DFT results

Sr2Ag4In5 (Immm) by r2SCAN meta-GGA => electron occupation of the 4d subshell per silver atom 9.8, barycentre of the filled part of the Ag 4d band referenced to the Fermi energy -5.11 eV, electron occupation of the 5s subshell per indium atom 1.3, barycentre of the filled part of the In 5s band referenced to the Fermi energy -5.46 eV, electron occupation of the 5p subshell per indium atom 2.5, barycentre of the filled part of the In 5p band referenced to the Fermi energy -2.58 eV
TbGa3 (P63/mmc) by r2SCAN meta-GGA => electron occupation of the 5d subshell per terbium atom 2.3, barycentre of the filled part of the Tb 5d band referenced to the Fermi energy -2.54 eV, electron occupation of the 4s subshell per gallium atom 1.1, barycentre of the filled part of the Ga 4s band referenced to the Fermi energy -6.20 eV, electron occupation of the 4p subshell per gallium atom 2.0, barycentre of the filled part of the Ga 4p band referenced to the Fermi energy -3.52 eV
Ba2InPaS6 (P21/c) by r2SCAN+rVV10 => electron occupation of the 5p subshell per barium atom 6.0, centre of gravity of the occupied Ba 5p states with respect to the top of the valence band -11.75 eV, electron occupation of the 5s subshell per indium atom 0.9, centre of gravity of the occupied In 5s states with respect to the top of the valence band -6.25 eV, electron occupation of the 5p subshell per indium atom 1.6, electron occupation of the 6d subshell per protactinium atom 2.9
LaTiP2 (R-3m) by r2SCAN meta-GGA => electron occupation of the 5d subshell per lanthanum atom 2.2, electron occupation of the 4f subshell per lanthanum atom 0.2, barycentre of the filled part of the La 4f band referenced to the Fermi energy -1.99 eV, electron occupation of the 3d subshell per titanium atom 2.7, barycentre of the filled part of the Ti 3d band referenced to the Fermi energy -2.56 eV, electron occupation of the 3p subshell per phosphorus atom 3.8
BaY2Te4 (Pnma) by r2SCAN+rVV10 => electron occupation of the 5p subshell per barium atom 6.0, centre of gravity of the occupied Ba 5p states with respect to the top of the valence band -13.31 eV, electron occupation of the 4d subshell per yttrium atom 1.8, electron occupation of the 5s subshell per tellurium atom 1.7, centre of gravity of the occupied Te 5s states with respect to the top of the valence band -10.37 eV, electron occupation of the 5p subshell per tellurium atom 4.8
Rb8Fe2O7 (P21/c) by r2SCAN+U => electron occupation of the 4p subshell per rubidium atom 6.0, centre of gravity of the occupied Rb 4p states with respect to the top of the valence band -10.93 eV, electron occupation of the 3d subshell per iron atom 5.8, centre of gravity of the occupied Fe 3d states with respect to the top of the valence band -4.57 eV, electron occupation of the 2p subshell per oxygen atom 5.3, centre of gravity of the occupied O 2p states with respect to the top of the valence band -1.45 eV
FeTeSe (Pmn21) by r2SCAN meta-GGA => electron occupation of the 4p subshell per selenium atom 4.6, barycentre of the filled part of the Se 4p band referenced to the Fermi energy -3.82 eV
Sc2PtSi (Amm2) by r2SCAN meta-GGA => electron occupation of the 3d subshell per scandium atom 1.8, barycentre of the filled part of the Sc 3d band referenced to the Fermi energy -2.19 eV, electron occupation of the 5d subshell per platinum atom 9.0, barycentre of the filled part of the Pt 5d band referenced to the Fermi energy -3.83 eV, electron occupation of the 3p subshell per silicon atom 3.3, barycentre of the filled part of the Si 3p band referenced to the Fermi energy -2.75 eV
AgHgSF (Pmma) by r2SCAN meta-GGA => electron occupation of the 2p subshell per fluorine atom 5.8, centre of gravity of the occupied F 2p states with respect to the top of the valence band -2.64 eV
LaPdAg (Pnma) by r2SCAN meta-GGA => electron occupation of the 4d subshell per silver atom 9.8, barycentre of the filled part of the Ag 4d band referenced to the Fermi energy -4.99 eV
Rb3Tl3GeI8 (R-3m) by r2SCAN+rVV10 => electron occupation of the 4p subshell per rubidium atom 6.0, centre of gravity of the occupied Rb 4p states with respect to the top of the valence band -10.01 eV, electron occupation of the 6s subshell per thallium atom 2.0, centre of gravity of the occupied Tl 6s states with respect to the top of the valence band -3.73 eV, electron occupation of the 6p subshell per thallium atom 0.9, electron occupation of the 4s subshell per germanium atom 2.0
CaRh4As3 (P4/mmm) by r2SCAN meta-GGA => electron occupation of the 4d subshell per rhodium atom 8.3, barycentre of the filled part of the Rh 4d band referenced to the Fermi energy -3.11 eV, electron occupation of the 4s subshell per arsenic atom 1.6, barycentre of the filled part of the As 4s band referenced to the Fermi energy -12.64 eV, electron occupation of the 4p subshell per arsenic atom 3.5, barycentre of the filled part of the As 4p band referenced to the Fermi energy -5.18 eV